Crystal	Symmetry	Case	Functional	Remark	Result
bare W(110)	-	C atom (in C3H7Si; bonded to 3 H and C) of reacted Si(nPr)Cl3 (split into C3H7Si (on W) and 3 × Cl (on W)), coverage 0.88 per nm²	r2SCAN on r2SCAN+rVV10 geometries	other products may be lower	initial-state Bader charge of C (no core hole) 0.00 e
the gas-phase dissociative ionization e⁻ + Ga(SiCl3)Cl2 → GaCl2 + SiCl3⁺ + 2 e⁻	-	-	PBE0-D3(BJ)//ωB97X-D3(BJ)	not checked against measurements	thermochemical onset at 0 K 10.71 eV
amorphous InGaZnO₄ surface bearing 6.9 OH groups per nm²	-	reaction HfCl4 → HfCl3* + Cl*, 1.16 nm² cell, gas at 10 Pa	transition-state theory on r2SCAN+rVV10	this method missed its lab check on sticking probabilities; a lower path may exist; an unconfirmed saddle; includes a rearrangement of the surface; one patch of a glass that a learned potential made; other bonds change too; the adsorbed molecule has a nearly broken bond; the slab has a lower form; with estimated vibrations	Arrhenius Ea of the reaction from the adsorbed state at 250 °C 1.44 eV; log10 A (s⁻¹), reaction from the adsorbed state, 250 °C 12.8; log10[k(250 °C)/s⁻¹] for the adsorbed precursor state reacting -1.1; base-10 logarithm of the per-site forward rate in s⁻¹ at 250 °C, assuming no reverse reaction -1.1
α-Al2O3	R-3c	N on O's site next to N on O's site, charge -1, spin 1/2, about C1 symmetry, nucleus: Al with 5 O at 1.86 to 2.01 Å and 1 N at 1.87 Å, 1.87 Å from the atom with the most spin	DFT-HSE06	the isotropic part lacks core polarization	²⁷Al Fermi contact coupling A_iso -18.8 MHz; ²⁷Al anisotropic hyperfine constant b (A∥ = a + 2b) 1.16 MHz
shorted ZrO₂-based FeCAP (Pca21 phase, (111) orientation) with Ir(111) electrodes	-	6 cation planes thick, fcc Ir strained to fit the film, abrupt single-domain model, polarization counted from cubic fluorite	LDA on r2SCAN+rVV10 geometries	not checked against measurements	Ez in the film (+z along the out-of-plane polarization) 1.2 MV/cm
substrate-free HfO₂ film 2 cation layers thick, cut parallel to the (110) plane of the tetragonal P42/nmc crystal	-	indexed on a 3.6 × 3.6 × 5.2 Å cell, in-plane lattice relaxed, with areas as cut, bare, held to its symmetry	r2SCAN+rVV10	not checked against measurements; the film left that phase as it relaxed, and what it became depends on the search	average bond length of 4-fold coordinated surface O 2.36 Å; mean Bader charge qB of μ_4-O at the surface -1.38 e
δ-Pd₂Al₃	P3̄m1	-	RPBE	not checked against measurements	λep 0.213; λtr along the a axis 0.222; transport EPC constant λtr (c axis) 0.200; logarithmically averaged phonon energy ħω_log 19.9 meV
the gas-phase dissociative electron attachment e⁻ + Ru(CO)3(OH2) → Ru(CO)3⁻ + H2O	-	-	PBE0-D3(BJ)//ωB97X-D3(BJ)	not checked against measurements	thermochemical onset at 0 K -0.88 eV
Cl/Si(100)-(2×1) with Cl-Si-Si-Cl dimers	-	etch step (*Si)2(*SiCl)SiCl + HCl(g) → (*Si)2SiCl2 + *SiHCl (HCl breaking the Si-Si dimer bond; doped with P; P in place of a subsurface Si, two bonds from the site), 1.18 nm² cell	HSE06-D3(BJ)//r2SCAN+rVV10	r2SCAN+rVV10 missed its lab check on barriers; a state is metallic, and so sensitive to the k-mesh; for very heavy doping, and the dopant's effect is uncertain by about 0.1 eV; its electronic state is in doubt	barrier height ΔE‡ above the adsorbed pre-reaction complex 1.91 eV; transition-state energy relative to the separated reactants 1.75 eV; activation energy of the reverse reaction 1.72 eV; overall reaction barrier, taken as the greatest climb from any state to one after it 1.91 eV
Mo	Im-3m	Fe on Mo's site at the top of the slip by 1/2[11-1] on (112)	PBEsol on r2SCAN geometries	not checked against measurements	E_seg at the site nearest the fault plane, negative for binding -0.501 eV
gaseous Hdmap	-	10 Pa in 100 Pa of N2, Hdmap: 1-dimethylamino-2-propanol	unimolecular rate theory on ωB97M-V//PBE0-D3(BJ)	this method missed its lab check on main-group rates; faster routes may be missing	log10 of the upper limit to the total single-step unimolecular decomposition rate in s⁻¹ at 100 °C -24.8; log10 of the upper limit to the total single-step unimolecular decomposition rate in s⁻¹ at 200 °C -15.4; log10 of the upper limit to the total single-step unimolecular decomposition rate in s⁻¹ at 300 °C -9.0; log10 of the upper limit to the total single-step unimolecular decomposition rate in s⁻¹ at 400 °C -4.5; lower bound on decomposition temperature T_dec, defined by a total one-step unimolecular rate of 0.01 s⁻¹ 475 °C
gaseous CoOI⁺	-	quartet, rearranged, cation of: iodooxocobalt	ωB97X-D3(BJ)	-	distance between Co and O 1.768 Å; distance between Co and I 2.602 Å; I–Co–O valence angle 49 degrees